Compound & System & Method & Remark & Isotropic part of the ¹¹⁵In hyperfine tensor [MHz] & Smallest-magnitude eigenvalue of the In-115 hyperfine matrix [MHz] & ¹¹⁵In hyperfine coupling tensor principal component (intermediate in magnitude) [MHz] & Principal ¹¹⁵In hyperfine coupling constant of greatest magnitude [MHz] \\
\hline
amorphous InGaZnO4 of low density (5.53 g/cm³) & In atom (neighbours O at 2.07, 2.13, 2.13, 2.14 and 2.20 Å; nearest metal In at 3.21 Å; 2.72 Å from the defect) at an O vacancy holding one H (charge 0; as H on metal; the missing O was bonded to 4 In; nearest metals In at 2.1 Å, In at 2.2 Å, In at 2.6 Å, In at 2.7 Å and Ga at 3.6 Å) & LAK on r²SCAN geometries & not checked against measurements; a learned potential made the glass; the isotropic part lacks core polarization; this form is never the stable one in HSE06 & -17.2 & -16.6 & -17.2 & -17.8 \\